Simulation summary

| Compound | Symmetry | System | measured | Functional | Electron affinity χ [eV] |
|---|---|---|---|---|---|
| orthorhombic KAuSe(010) | Cmcm | thickness t = 16.3 Å | - | optPBE-vdW | 2.74 |
| orthorhombic CsNa2H2F(010) | Immm | thickness t = 11.5 Å | - | MS1 | 0.59 |
| monoclinic bismuth sulfobromide | P21/m | 2D form, 1 monolayer | - | HSE06+D3 | 4.70 |
| monoclinic CsC2N5(001) | C2/c | thickness t = 6.0 Å | - | r2SCAN | 1.86 |
| rhombohedral Li4SrAs2(11-20) | R-3m | thickness t = 4.4 Å | - | PBEsol | 2.35 |
| wurtzite aluminum arsenide(11-20) | P63mc | thickness t = 18.0 Å | AlAs (F-43m): electron affinity = 3.5 eV (approximate value) | rSCAN | 3.76 |
| orthorhombic RbPS3(110) | Immm | thickness t = 21.4 Å | - | TASK | 2.59 |
| tetragonal Zn2GaPN4(100) | I-4 | thickness t = 11.1 Å | - | vdW-DF2 | 5.91 |
| tetragonal HgTlCl(100) | P4/nmm | thickness t = 4.4 Å | - | HSE06 | 2.72 |
| monoclinic SnSSe | C2/c | 2D form, 2L | - | HISS | 5.08 |
| MgBeSe2 | Cm | (010) surface, 9.6 Å film | - | r2SCAN | 2.99 |
| LiSrBi | Pnma | (100) surface, 12.1 Å film | - | HSE06 | 3.09 |
| monoclinic Y2Sc2AlN5(100) | C2/m | thickness t = 14.1 Å | - | HSE12s | 2.70 |
| hexagonal aluminum monoselenide | P63mc | 2D form, 4L | - | BLYP+D3(BJ) | 3.50 |
| vacancy-ordered double perovskite cesium hexabromostannate(111) | Fm-3m | thickness t = 12.5 Å | - | r2SCAN | 4.52 |
| Ga5N2P3 | Imm2 | (100) surface, 7.1 Å film | - | LDA | 4.20 |
| monoclinic ordered SrS0.25Se0.75(110) | P2/c | thickness t = 11.0 Å | - | vdW-DF3-opt1 | 2.44 |
| monoclinic SrSnS2(100) | P21/m | thickness t = 12.6 Å | - | r2SCAN | 3.40 |
| monoclinic NbTeI3 | P2/c | 2D form, 2L | - | HSE06+D3(BJ) | 4.28 |
| germanium phosphide | - | 2D form | - | TASK | 4.06 |
| Pd2GeO6 | C2/m | sheet, 2 layers | - | HSE06+D3(BJ) | 6.22 |
| BeZn2SSe2 | Imm2 | (100) surface, 3.8 Å film | - | sX-LDA | 3.04 |
| monoclinic Ga2Se5 | C2/m | 2D form, 2L | - | r2SCAN+D3(BJ) | 3.93 |
| hexagonal lanthanum scandate(11-20) | P-6m2 | thickness t = 11.9 Å | - | mBEEF | 4.02 |
| monoclinic ordered Mg0.5Cd0.25Zn0.25S(010) | Cm | thickness t = 9.9 Å | - | r2SCAN | 3.35 |
| orthorhombic ordered Cd0.75Zn0.25S0.5Se0.5(010) | Amm2 | thickness t = 15.8 Å | - | PBEsol | 4.15 |
| tetragonal lead diselenide(100) | I4/mcm | thickness t = 12.8 Å | - | HISS+SOC | 4.85 |
| orthorhombic Ag2GeS2Se(100) | Cmc21 | thickness t = 17.7 Å | - | N12 | 4.40 |
| monoclinic Ga4Al2AsSb5(100) | C2 | thickness t = 6.4 Å | - | r2SCAN | 4.69 |
| BaSn2O3 | Imma | (001) surface, 15.4 Å film | - | WC | 3.17 |
| tetragonal SrH4N2(110) | I41/amd | thickness t = 7.7 Å | - | HSE06 | 1.45 |
| orthorhombic BaMg2O3(100) | Immm | thickness t = 8.9 Å | - | r2SCAN | 1.46 |